DFT results

a free-standing (-111) slab of monoclinic (P21/c) HfO2 with 5 cation layers (with 3 H2O taken up on each face per 44 Å² cell) was studied in r2SCAN+rVV10 (remark: this method missed its lab check), where its surface energy σ (mean of both faces, relative to the crystal and free H2O at 0 K) equals -0.07 J/m2 and its reaction energy per H2O taken up by the bare film (negative if exothermic) equals -1.426 eV. HCOO adsorbed on Pt(111) (1.29 nm² cell) was studied in RPBE//rev-vdW-DF2, where its mean formation energy per adsorbate at 7.8 per nm², referenced to H2O(g), CH4(g) and H2(g) equals 2.95 eV, its mean formation energy per adsorbate at 8.6 per nm², referenced to H2O(g), CH4(g) and H2(g) equals 3.13 eV and its mean formation energy per adsorbate at 9.3 per nm², referenced to H2O(g), CH4(g) and H2(g) equals 3.35 eV. Within one-shot HSE06 on r2SCAN+rVV10 orbitals and geometries, a freestanding (111)-oriented ZrO2 thin film 2 cation layers thick, cut from the ferroelectric orthorhombic Pca2_1 phase (polar axis c, with 4 H2O taken up on each face per 46 Å² cell) (remark: the same calculation in r2SCAN+rVV10 missed its lab check; includes the effect of the field from its faces' net charge) is found to have a reaction energy per H2O taken up by the bare film (negative if exothermic) of -0.941 eV. Within r²SCAN, a Zn atom (bonded to 4 O; 3.55 Å from the defect) at an O vacancy holding two H (charge +2; as one H on metal and a hydroxyl; the missing O was bonded to 2 Ga and 1 Zn; nearest metals Ga at 1.9 Å, Ga at 2.0 Å, Zn at 2.9 Å, Ga at 3.3 Å and Ga at 3.3 Å) in amorphous In-Ga-Zn-O (In:Ga:Zn = 1:3:2) (remark: such values missed their lab check; a learned potential made the glass) is found to have a nuclear quadrupole coupling constant C_Q of ⁶⁷Zn of -34.0 MHz and a η (EFG) of 0.34. An In atom (bonded to 5 O; 2.91 Å from the defect) at interstitial H (charge +1; as a hydroxyl; nearest metals Zn at 2.2 Å, In at 2.5 Å, In at 2.6 Å, In at 2.7 Å and In at 2.9 Å) in amorphous In-Ga-Zn-O (In:Ga:Zn = 10:1:1) was studied in r²SCAN (remark: not checked against measurements; a learned potential made the glass; without the cell's charged background, about 0.2 eV higher per unit of positive charge; with the core hole its sign may differ), where its In 1s binding energy shift in the initial-state approximation, relative to the In mean in the pristine film equals -0.31 eV and its initial-state In 1s core-level binding energy shift relative to the same atom in the defect-free structure equals 0.19 eV. Within r²SCAN, an In atom (neighbours O at 2.13, 2.15, 2.16, 2.19, 2.20 and 2.26 Å; nearest metal Zn at 2.90 Å; 5.13 Å from the defect) at an O vacancy holding one H (charge 0; as H on metal; the missing O was bonded to 1 In and 2 Ga; nearest metals In at 1.5 Å, Ga at 1.8 Å, Zn at 2.3 Å, Ga at 2.8 Å and Zn at 3.7 Å) in amorphous In-Ga-Zn oxide (In:Ga:Zn = 1:2:1) (remark: a learned potential made the glass; this form is never the stable one in HSE06) is found to have a s-channel spin population in the atom's projector augmented-wave sphere of 0.001 electrons, an on-site p spin magnetisation within the PAW radius of 0.001 electrons and a d component of the site-projected spin magnetisation (PAW sphere) of 0.001 electrons. Within HSE06, an iron-for-indium substitution (FeIn) in bixbyite In2O3 in Ia-3, No. 206 (charge 0, spin 5/2, on the In site with 6 O at a mean 2.19 Å, about C2 symmetry, nucleus: In with 6 O at 2.12 to 2.24 Å, 3.35 Å from the atom with the most spin, mean of 2 alike) (remark: the isotropic part lacks core polarization) is found to have a smallest-magnitude principal component of the indium-115 hyperfine interaction of -0.61 MHz, a principal ¹¹⁵In hyperfine coupling constant of intermediate magnitude of -1.77 MHz and a principal ¹¹⁵In hyperfine coupling constant of largest magnitude of -2.17 MHz. Within DD-r2SCAN, Bi on Si's site next to Zn on Si's site in diamond cubic Si in Fd-3m (net spin 1 μB at charge 0 and 0 μB at charge -1) (remark: such barriers missed their lab check, and real ones can be far lower) is found to have a Marcus activation energy for electron capture by the defect in charge state 0 of 1.79 eV and an activation barrier for capture of a hole at charge -1, Marcus model of 0.12 eV. AsH3 adsorbate on non-crystalline SiO2 with an areal density of 4.1 OH groups per nm² (coverage 0.69 per nm², intact) was studied in RPBE-D3//r2SCAN+rVV10 (remark: the same calculation in r2SCAN+rVV10 missed its lab check; one small patch, and a learned potential made the glass; the surface is metastable, as it has a lower form), where its binding energy to the surface (negative if bound) equals -0.43 eV. Within r2SCAN with half a core hole, an O atom (neighbours In at 2.09 Å (which has 5 O), In at 2.19 Å (6 O), In at 2.28 Å (6 O), In at 2.34 Å (5 O); 2.37 Å from the defect) at an O vacancy (charge +2; the missing O was bonded to 3 In and 1 Zn; nearest metals Zn at 2.1 Å, In at 2.2 Å, In at 2.5 Å, In at 2.7 Å and Zn at 3.4 Å) in a-In-Zn-O (cation ratio In:Zn = 1:1) (1 eV broadening, energy scale calibrated to ZnO's measured peak) (remark: such values missed their lab check; a learned potential made the glass) is found to have an O K-edge absorption onset at a cross section of 0.25 Mb of 531.04 eV, a center of gravity of the O K-edge absorption from 528 to 548 eV of 538.24 eV, a X-ray absorption peak energy Ep (O K edge, 1st of 3 peaks) of 533.5 eV, an O K-edge photoabsorption peak location (no. 2 of 3) of 539.0 eV and an O K-edge XANES peak position (peak 3 of 3) of 545.1 eV. Within GGA-PBEsol, wurtzite AlN with 16.7% Lu on the cation sublattice ((0001) film at +2% biaxial strain, one quasi-random Al40Lu8N48 cell, uniform polarization reversal through the layered hexagonal structure) (remark: not checked against measurements) is found to have a ferroelectric switching barrier of 212.2 meV per formula unit, an energy of the polarization-reversed state with respect to the starting state, for a fixed dopant arrangement of 1.6 meV per formula unit and a c-axis spontaneous polarization, half the polarization change on switching of 109.4 μC cm⁻². C2H4* + O* -> CH2CH* + OH* on Mo (111) was studied in rev-vdW-DF2 (remark: not checked against measurements), where its ΔE_rxn (species adsorbed separately) equals 0.54 eV.